{"formula": "BeCdPb₂As₄ (beryllium cadmium lead arsenide)", "sg": "I4̄2m, No. 121", "case": "(101) facet", "xc": "r2SCAN+rVV10", "surface energy σ [J m-2]": 0.7}